We ran r2SCAN shifted to the HSE06 gap on K$_3$O$_3$SeV (space group #11) and found that its n(589 nm) at 46° from c is 1.84, its index of refraction for b-polarized light (589 nm) is 1.85 and its RI at 589 nm (vibration direction 31° from a) is 2.00.

We ran r2SCAN+rVV10 shifted to the HSE06 gap on FrS$_5$SiTa (space group #2) and found that its n(589 nm) at 35° from the b axis is 2.61, its n(589 nm) at 16° from c is 2.75 and its RI at 589 nm (vibration direction 13° from a) is 3.80.

We ran r2SCAN shifted to the HSE06 gap on B$_2$O$_6$PaSr (space group #148) and found that its ordinary index n$_o$ at 589 nm (E ⊥ c) is 1.76 and its RI at 589 nm (along c) is 1.69.

We ran r2SCAN+rVV10 shifted to the HSE06 gap on Tl2S5 (space group P212121) and found that its refractive index n$_a$ at 589 nm is 3.00, its index of refraction for b-polarized light (589 nm) is 2.86 and its RI at 589 nm (along c) is 2.91.